DFT results

Ca2Ni3PtP4 (space group P-4m2) was studied in DFT-r2SCAN, where its bandwidth of hyperbolic dispersion equals 0.00 eV and its mean ε2 over 800–2500 nm (interband only, no Drude term) equals 33.